DFT results

| Crystal | System | Theory | Remark | Energy relative to F on the surface [eV] |
|---|---|---|---|---|
| F at a subsurface interstitial site of Si-terminated tetragonal MoSi2(112) | adsorbate density 9.7 F nm⁻² (8/cell), lowest-energy position of the weakest-bound atom for depths from 2.15 to 4.3 Å, remaining adsorbates on the surface | r2SCAN+rVV10 on rescaled rev-vdW-DF2 geometries | the same calculation in rev-vdW-DF2 missed its lab check on pure metals; a whole plane shifted sideways, so it may depend on the slab's size | 6.38 |
| F in a subsurface interstitial site below the Al-terminated (110) face of TiAl in the γ phase | indices of the four-atom cell, the most weakly bound atom of an adsorbed layer of 10.2 F atoms/nm² (7 per cell), with the others left on the surface, most stable site 2.15 to 5 Å deep | rev-vdW-DF2 | this method missed its lab check on pure metals | 2.52 |
| F at a subsurface interstitial site of Mo(111) | weakest-bound of 3 F_ads per cell (5.8 nm⁻²) taken to its lowest-energy F_sub site ≤ 2.15 Å deep, the rest remaining F_ads | BEEF-vdW on rescaled rev-vdW-DF2 geometries | the same calculation in rev-vdW-DF2 missed its lab check on pure metals; reference state: metastable, as a structure with another adatom moved lies lower | 5.49 |
| F at a subsurface interstitial site of Si-terminated tetragonal WSi2(112) | adsorbate density 4.8 F nm⁻² (4/cell), lowest-energy position of the weakest-bound atom for depths from 2.15 to 4.3 Å, remaining adsorbates on the surface | r2SCAN+rVV10 on rescaled rev-vdW-DF2 geometries | the same calculation in rev-vdW-DF2 missed its lab check on pure metals; metastable, as a structure with a displaced host atom lies lower | 6.24 |
| N-terminated ε-TaN(10-11) slab with F in a subsurface interstitial position | adsorbate density 9.5 F nm⁻² (8/cell), lowest-energy position of the weakest-bound atom for depths from 2.15 to 4.3 Å, remaining adsorbates on the surface | RPBE on rescaled rev-vdW-DF2 geometries | the same calculation in rev-vdW-DF2 missed its lab check on pure metals | 2.74 |
| atomic fluorine incorporated interstitially just below the Si-terminated (10-12) facet of TaSi2 | weakest-bound of 10 F_ads per cell (9.8 nm⁻²) taken to its lowest-energy F_sub site ≤ 2.15 Å deep, the rest remaining F_ads | BEEF-vdW on rescaled rev-vdW-DF2 geometries | the same calculation in rev-vdW-DF2 missed its lab check on pure metals; the layer reconstructs the surface, and other reconstructions may be lower; metastable, as a structure with a displaced host atom lies over 1 eV lower; reference state: metastable, as a structure with a displaced host atom lies lower | 3.14 |
| atomic fluorine incorporated interstitially just below the Si-terminated (011) facet of PtSi | with b < a < c, 10.1 F/nm² adsorbed layer (8 per cell), its most weakly bound atom at the lowest-energy site 2.37–4.73 Å deep, the rest of the layer staying on the surface | BEEF-vdW on rescaled rev-vdW-DF2 geometries | the same calculation in rev-vdW-DF2 missed its lab check on pure metals; the layer reconstructs the surface, and other reconstructions may be lower; metastable, as a structure with a displaced host atom lies lower; reference state: metastable, as a structure with a displaced host atom lies lower | 3.78 |
| subsurface interstitial F under the ferromagnetic Co(0001) surface | adsorbate density 10.5 F nm⁻² (5/cell), lowest-energy position of the weakest-bound atom for depths from 2.15 to 4.3 Å, remaining adsorbates on the surface | RPBE on rescaled rev-vdW-DF2 geometries | the same calculation in rev-vdW-DF2 missed its lab check on pure metals; metastable, as a structure with a displaced host atom lies lower; reference state: metastable, as a structure with another adatom moved lies lower | 3.95 |
| subsurface F interstitial in NiSi(010) (Ni/Si termination) | lattice parameters b < a < c, adsorbed F at 10.4 atoms/nm² (6 per cell), the weakest-bound one placed in its lowest-energy site up to 2.15 Å deep, others left on the surface | rev-vdW-DF2 | this method missed its lab check on pure metals; a whole plane shifted sideways, so it may depend on the slab's size; metastable, as a structure with a displaced host atom lies lower; reference state: metastable, as a structure with a displaced host atom lies lower | 3.33 |